Calculated properties

Na4TcN3 (space group Cc) by r²SCAN -> field gradient Vzz (Tc) 23.8 ×10²¹ V/m², field gradient's asymmetry (Tc) 0.37, quadrupole coupling size (Tc) 74.2 MHz, highest NQR line (Tc) 12.2 MHz
silver scandium sulfide (AgScS2) (space group P-3m1) by r²SCAN -> field gradient Vzz (Ag) -0.94 ×10²¹ V/m², field gradient's asymmetry (Ag) 0.00, field gradient Vzz (Sc) -0.013 ×10²¹ V/m², field gradient's asymmetry (Sc) 0.00, quadrupole coupling size (Sc) 0.068 MHz, highest NQR line (Sc) 0.015 MHz
Ca3YSe4 (space group Cmmm) by r²SCAN+rVV10 -> shear modulus 41.1 GPa, Young's modulus 101 GPa, Poisson ratio 0.23, density 4.36 g/cm³, hydrostatic bulk modulus 61.4 GPa, universal anisotropy index 0.73
Sr-Ir-Zn-Ga compound SrIrZn2Ga (space group P4/mmm) by r²SCAN -> interband ε2 (0.5 eV) 0.65, interband ε2 (0.75 eV) 0.70, interband ε2 (1 eV) 1.3, interband ε2 (1.25 eV) 3.1, interband ε2 (1.5 eV) 4.5, interband ε2 (2 eV) 8.3
BiClHgO2 (space group P2_1/m) by r²SCAN+rVV10 shifted to the HSE06 gap -> refractive index at long wavelengths 2.20, electronic permittivity 4.84, refractive index at 589 nm 2.29, birefringence at long wavelengths 0.101, birefringence at 589 nm 0.098, Abbe number 16
strontium palladium zirconium telluride (SrPdZrTe3) (space group P2_1/m) by r²SCAN+rVV10 -> colour CIELAB (L*) 67, colour CIELAB (a*) 4, colour CIELAB (b*) -2, colour CIELAB (C*) 4
Mn-Au-Al compound MnAu8Al2 (space group P-1) by r²SCAN -> plasma frequency 5.49 eV, rms Fermi velocity 8.79 ×10⁵ m/s, resistivity times mean free path 15.5 ×10⁻¹⁶ Ω m², lowest plasma frequency 5.04 eV, highest plasma frequency 5.78 eV, resistivity times mean free path along best axis 13.9 ×10⁻¹⁶ Ω m²
Sc-Mg-Ir-Cu compound Sc4MgIr2Cu (space group R-3m) by r²SCAN -> electrons per atom (filled shells, Sc 3d) 2.0, band centre from the Fermi level (filled shells, Sc 3d) -2.27 eV, electrons per atom (filled shells, Ir 5d) 8.1, band centre from the Fermi level (filled shells, Ir 5d) -2.93 eV, electrons per atom (filled shells, Cu 3d) 9.7, band centre from the Fermi level (filled shells, Cu 3d) -3.39 eV
Ag-Au-Sn compound Ag4Au2Sn (space group C2/m) by r²SCAN -> electrons per atom (filled shells, Ag 4d) 9.9, band centre from the Fermi level (filled shells, Ag 4d) -4.86 eV, electrons per atom (filled shells, Au 5d) 9.8, band centre from the Fermi level (filled shells, Au 5d) -4.51 eV, electrons per atom (filled shells, Sn 5s) 1.6, band centre from the Fermi level (filled shells, Sn 5s) -7.85 eV
Sr-Pd-Zn compound Sr2Pd5Zn5 (space group Pmmm) by r²SCAN -> formation energy -0.6 eV per atom
CsK2Bi (space group Fm-3m) by r²SCAN+rVV10 -> electrons per atom (filled shells, Cs 5p) 6.0, band centre from the valence band top (filled shells, Cs 5p) -10.16 eV, electrons per atom (filled shells, K 3p) 6.0, band centre from the valence band top (filled shells, K 3p) -14.99 eV, electrons per atom (filled shells, Bi 6s) 1.8, band centre from the valence band top (filled shells, Bi 6s) -8.95 eV
KPb2SbCl8 (space group P2/m) by r²SCAN shifted to the HSE06 gap+SOC -> refractive index at long wavelengths 2.04, electronic permittivity 4.18, refractive index at 589 nm 2.17, birefringence at long wavelengths 0.058, birefringence at 589 nm 0.072, Abbe number 9.6
Sr2Ag2RuO6 (space group C2/m) by r²SCAN -> states at the Fermi level per eV per atom of its element (Ag 4d) 0.15, states at the Fermi level per eV per atom of its element (Sr 4d) 0.082, states at the Fermi level per eV per atom of its element (Ru 4d) 1.83, states at the Fermi level per eV per atom of its element (O 2p) 0.42
Sr5Sn2As6 (space group Pbam) by r²SCAN+rVV10 -> mean electron effective mass 0.18 electron masses
Ge2SiV5 (space group I4/mcm) by r²SCAN -> states at the Fermi level 0.46 per eV per atom
strontium rhodium platinum silicide (SrRhPtSi2) (space group I-4m2) by r²SCAN -> unscreened plasma energy of free electrons 4.16 eV, least unscreened plasma energy over polarisations 4.03 eV, lowest plasmon 15.76 eV, plasmonic quality −ε1/ε2 at 633 nm 0.36, sunlight absorbed by an opaque piece 45 %, daylight through a 10 nm film 41 %